{"compound": "orthorhombic intermetallic V3Mo", "space_group": "No. 63", "method": "PET-OMat-S (machine-learned potential)", "formation energy [eV/atom]": -0.07}
{"compound": "rock-salt indium arsenide", "method": "r²SCAN", "remark": "doubtful", "density of states within about 0.4 eV of the Fermi level [states/eV per atom]": 0.531}
{"compound": "NaInSe2", "space_group": "R-3m", "system": "(11-20) surface, 9.9 Å film", "method": "LAK", "electron affinity [eV]": 3.56}
{"compound": "orthorhombic barium metavanadate", "space_group": "No. 21", "system": "S_O (site 1 of 5), 1 out of 18", "method": "GGA-PBEsol", "substitution energy [eV]": 3.55}
{"compound": "tetragonal intermetallic Sc3Ru2Al(101) surface", "space_group": "No. 123", "system": "9.2 Å thick film", "method": "r²SCAN+SOC", "work function [eV]": 3.57}
{"compound": "CdSnPSb", "space_group": "Cc", "method": "r²SCAN", "formation energy [eV/atom]": -0.11}
{"compound": "SrCaCu2F8", "space_group": "I-4", "system": "neutral H interstitial, 24-atom cell", "method": "HSE", "calculated gap between filled and empty levels [eV]": 0.800, "net spin moment of the cell [μB]": 3, "largest spin moment on one atom [μB]": 0.832}
{"compound": "Mg4MnPd5", "space_group": "P4/mmm", "system": "(110) surface, 6.4 Å film", "method": "HSE12s", "remark": "not the ground state", "work function [eV]": 4.01}